Calculated properties

DFT-HSE06 predicts that the Fe(Ga)–F(O) pair in beta-Ga2O3 [C2/m] (charge +1, spin 5/2, on the O site with 3 Ga at a mean 1.91 Å and the Ga site with 6 O at a mean 2.00 Å, about C1 symmetry, nucleus: Ga with 4 O at 1.83 to 1.86 Å, 3.35 Å from the atom with the most spin) (remark: the isotropic part lacks core polarization) has an isotropic ⁶⁹Ga hyperfine coupling a of 6.47 MHz and an axial ⁶⁹Ga hyperfine coupling b (A∥ = a + 2b) of 0.88 MHz. DFT (LDA) predicts that polar orthorhombic (Pca21) Hf0.5Zr0.5O2 with Mg on 6.25% of the cation sites and compensating vacancies on 3.12% of the O sites ((001) film at +2% biaxial strain, one quasi-random Hf15Zr15Mg2O62 cell, uniform polarization reversal with oxygen crossing the cation planes, through Pbcm) (remark: the same calculation in r2SCAN+rVV10 missed its lab check; real films switch at far lower fields) has an intrinsic coercive field from the path's steepest slope (forward) of 27.0 MV/cm and an intrinsic coercive field from the path's steepest slope (backward) of 11.8 MV/cm. r2SCAN+rVV10 gives a Cl atom (bonded to Ta; Cl-Ta 2.26 Å) of intact adsorbed TaCl5 on bare Ge(100), with buckled dimers (p(2×2)) (coverage 0.78 per nm²) a height above the adsorbate-free surface's top heavy atom of 2.6 Å. rev-vdW-DF2 on r2SCAN+rVV10 geometries predicts that the reaction Si-O + H2 → Si-H + H-O of one molecule with one Si-O bond in amorphous SiO2 of low density (at one 1.64 Å bond picked for a low product, with the attacked Si bonded to 4 O, and the leaving O to 2 Si at an angle of 134° to the bond) (remark: barely checked against measurements; the glass is a bond-switching model; probably about 0.2 eV too low, to judge by coupled cluster on molecules) has a transition-state energy (relative to the free gas and the empty glass) of 2.33 eV and an activation barrier (from the molecule's lowest state beside the bond) of 2.42 eV. DFT-PBEsol predicts that the band of the Ga-O stretch of O bonded to Ga and Si (one mode per cell) at the reacting site after the step O-SiH2(NEt2)* + H2O → O-SiH2(OH)* + HNEt2 (earlier: SiH2(NEt2)2 binds at O-H and loses NEt2 as HNEt2) on amorphous InGaZnO4 with 6.9 OH/nm² (cell covering 1.2 square nanometres) (remark: such values missed their lab check in r2SCAN+rVV10; one small patch, and a learned potential made the glass; the product may have lower forms) has a harmonic wavenumber of 516 cm-1. DD-r2SCAN predicts that the C(Si)–C(Si) pair in Si (total magnetization (μB): 1 for q = -1, 0 for q = -2) (remark: the pair isn't bound at some charges; such values missed their lab check) has a vertical emission energy if radiative (electron capture at charge -1) of 0.07 eV, a vertical photoionization energy (electron release from charge -2) of 0.30 eV, a vertical emission energy if radiative (hole capture at charge -2) of 0.85 eV and a vertical photoionization energy (hole release from charge -1) of 1.08 eV. DFT-r2SCAN predicts that an O atom (bonded to 2 Ga and 1 Zn; to 2 Ga and 2 Zn without the defect; 2.86 Å from the defect) at an O vacancy holding two H (charge 0; as two H on metals; the missing O was bonded to 2 Ga and 1 Zn; nearest metals Ga at 1.7 Å, Ga at 2.9 Å, Ga at 3.1 Å, Zn at 3.6 Å and Ga at 3.7 Å) in amorphous Ga-Zn-O with Ga:Zn = 1:1 (remark: such values missed their lab check; a learned potential made the glass; includes a lasting rearrangement of the glass) has a quadrupole coupling C_Q of ¹⁷O of -2.83 MHz and a field-gradient asymmetry η of 0.89. G0W0@ωB97X-D3(BJ)//ωB97X-D3(BJ) gives gaseous SeOCl2 (name: dichlorooxoselenium) a binding energy of occupied level 1 (counted from the highest, with levels of like energy grouped) of 11.2 eV, a binding energy of occupied level 2 (counted from the highest, with levels of like energy grouped) of 11.8 eV, a binding energy of occupied level 3 (counted from the highest, with levels of like energy grouped) of 12.1 eV, a binding energy of occupied level 4 (counted from the highest, with levels of like energy grouped) of 12.3 eV, a binding energy of occupied level 5 (counted from the highest, with levels of like energy grouped) of 12.7 eV and a binding energy of occupied level 6 (counted from the highest, with levels of like energy grouped) of 13.1 eV. rev-vdW-DF2 gives the surface reaction MoI4* + SiH3* → MoI3* + SiH3I* on the mixed Mo/Si-terminated (110) surface of tetragonal MoSi2 (remark: this method missed its lab check) an activation barrier from the separately adsorbed reactants of 0.52 eV. DFT-r2SCAN gives hcp Ru Σ7 (0001) twist grain boundary containing Ge (replacing Ru at the most compressed boundary site, coverage of one solute atom per 1.33 nm²) (remark: this method missed its lab check) a segregation energy from a substitutional site in bulk Ru (negative if bound) of -0.17 eV. optB86b-vdW on r2SCAN geometries predicts that Cr migration by the vacancy mechanism in NiSi2 [Fm-3m] (on Ni's site, paired with a vacancy of Ni, rich limits set by the pure elements or spontaneous vacancies, ignoring other compounds) (remark: the same calculation in r2SCAN missed its lab check; diffusion in real samples may be far faster) has an activation energy of diffusion with equilibrium vacancies (Ni-rich) of 5.55 eV and an activation energy of diffusion with equilibrium vacancies (Si-rich) of 4.57 eV. LAK on r2SCAN geometries gives an O atom (neighbours Zn at 1.99 Å (which has 3 O), In at 2.13 Å (5 O), In at 2.25 Å (6 O), In at 2.41 Å (5 O); 2.51 Å from the defect) at an O vacancy (charge 0; the missing O was bonded to 2 In and 2 Zn; nearest metals Zn at 1.6 Å, Zn at 1.7 Å, In at 2.0 Å, In at 2.3 Å and Ga at 3.3 Å) in amorphous oxide with a metal composition of In:Ga:Zn = 5:1:3 (remark: such values missed their lab check; a learned potential made the glass; the structure isn't a minimum in HSE06) a quadrupole coupling C_Q of ¹⁷O of 5.13 MHz and a field-gradient asymmetry η of 0.28. rev-vdW-DF2 predicts that an ordered monolayer of the amine C8H19N (R-NH2 → RNH2*, R = octyl) on β-Mo2N, clean (001) surface (molecular coverage 3.69 nm⁻², 2 per periodic cell) (remark: this kind of calculation missed its lab check; r2SCAN+rVV10's magnetism here may be an artefact; such changes were mostly too negative) has a change in work function on coating of -2.13 eV. DFT-PBEsol predicts that interstitial F next to a vacancy of Cu in CuAl [C2/m] (vacancy on the 4i Cu site whose nearest neighbor is Al at 2.38 Å, cell with β = 125°) (remark: not checked against measurements; a lower pair with a displaced host atom isn't counted) has a formation energy relative to that of F's most stable site (extreme Cu-rich limit, where a native defect costs no energy) of 0.00 eV, a formation energy relative to that of F's most stable site (extreme Al-rich limit, where a native defect costs no energy) of 0.00 eV and a formation energy relative to that of F's most stable site (chemical potentials midway between their two extremes) of 0.00 eV. r2SCAN+rVV10 predicts that a shorted BaTiO3-based FeCAP (P4mm phase, (001) orientation) with Al(001) electrodes (16 cation planes thick, ending in TiO2 below and BaO above, fcc Al strained to fit the film, started as one domain, polarized toward the top interface, polarity named as it started) (remark: not checked against measurements; the film split into two opposed domains, so its polarization and field are only means; an electrode reconstructed) has an out-of-plane strain in the film's middle (relative to the bulk at the same in-plane lattice) of -1.1 %. RPBE//r2SCAN+rVV10 gives the reaction H2S(g) → S(surface) + H2(g) on TiN(100) + 2.8 S/nm² (adsorbed on the bare surface) (simulation cell with a 0.71 nm² cross-section parallel to the surface) (remark: not checked against measurements; a rebuilt layer, which a real surface needn't reach) a mean reaction energy (from zero up to this coverage) of -0.34 eV.